Calculated properties

a-InGaZnO<sub>4</sub> (low density, 4.75 g/cc), O atom (bonded to 1 In, 1 Ga and 1 Zn at 1.81 to 2.06 Å), sample 6, generated by quenching, no defect introduced by LAK on r2SCAN geometries (remark: such values missed their lab check; a learned potential made the glass) => quadrupole coupling C_Q of ¹⁷O 5.83 MHz